compound & system & functional & remark & ionization potential (IP) [eV] \\
\hline
GeScSbSe$_4$ & two-dimensional crystal & rev-vdW-DF2 & doubtful & 6.01 \\
HfTiS2Se2 & sheet, +0.8% uniaxial strain along a shortest lattice vector & DFT (PBE) & - & 5.52 \\
ZrSe$_2$ & two-dimensional crystal & DFT (PBEsol) & - & 5.53 \\
SnSSe & two-dimensional crystal, on the lattice of PtSSe & DFT-LDA & - & 5.89 \\
ordered In$_{0.5}$Ga$_{0.5}$NbS$_2$Se$_2$ & two-dimensional crystal & hybrid DFT (HSE06) & doubtful & 5.89 \\
TlGaSSe & sheet & HSEsol & doubtful & 6.17 \\
HfSSe & two-dimensional crystal & DFT (PBEsol) & - & 5.73 \\
BiIn$_2$SbTe$_6$ & two-dimensional crystal, +2% uniaxial strain along a shortest lattice vector & DFT (PBEsol) & - & 5.25 \\
W$_2$ZrS$_3$Se$_3$ & two-dimensional crystal & vdW-DF & doubtful & 5.79 \\
WSTe & two-dimensional crystal & rev-vdW-DF2 & doubtful & 5.85 \\
SnHgSeTe & sheet & DFT (PBE) & doubtful & 4.59 \\
MgCl2 & sheet & HSE06@PBE & - & 9.22 \\
TiSnS$_4$ & two-dimensional crystal, -1% biaxial strain in its plane & DFT (PBE) & - & 6.33 \\
SnSe & two-dimensional crystal & DFT-LDA & doubtful: the k-points may have missed a band edge, or a crossing of bands & 4.48 \\
Bi$_2$Se$_2$Te & two-dimensional crystal, -2% biaxial strain in its plane & DFT (PBE) & - & 5.84 \\
GeSSe & two-dimensional crystal & DFT (PBE) & doubtful & 6.01 \\
MoS$_2$ & two-dimensional crystal, on the lattice of TaS2 & DFT (PBEsol) & - & 5.71 \\
GeSe & two-dimensional crystal & PBE+SOC & - & 4.18 \\
GeSb$_2$Te$_4$ & two-dimensional crystal & hybrid DFT (HSE06) & - & 4.96 \\
ZrSnS4 & sheet, on the lattice of ZrSnSe4 & DFT (r2SCAN) & - & 7.04 \\
Sn3SSe5 & sheet & DFT (PBE) & doubtful & 6.10 \\
Hf3Zr2S10 & sheet, +1.5% uniaxial strain along a shortest lattice vector & DFT (r2SCAN) & - & 6.75 \\
GeBiSbTe4 & free-standing 2D crystal, under an in-plane biaxial strain of +2.4% & DFT (PBE) & doubtful & 5.36 \\
MoO$_3$ & two-dimensional crystal, +0.75% biaxial strain in its plane & PBE0@PBE & - & 10.02 \\
VSSe & sheet & PBE+U & doubtful & 6.36 \\
Cu$_2$WS$_2$Se$_2$ & two-dimensional crystal, +0.8% biaxial strain in its plane & PW91 & doubtful & 5.52 \\
TeI & two-dimensional crystal, -1.5% biaxial strain in its plane & DFT (PBEsol) & - & 5.33 \\
SnS & sheet & TPSS & - & 4.45 \\
ordered AlTe$_{0.5}$Se$_{0.25}$S$_{0.25}$ & two-dimensional crystal & DFT (PBE) & doubtful & 5.21 \\
CaH$_2$O$_2$ & two-dimensional crystal, -1.5% biaxial strain in its plane & DFT (PBE) & - & 4.88 \\
CoCl$_2$ & two-dimensional crystal & hybrid DFT (HSE06) & - & 8.14 \\
ordered Mg$_{0.5}$Hg$_{0.5}$Cl$_2$ & two-dimensional crystal & MS2 & - & 7.79 \\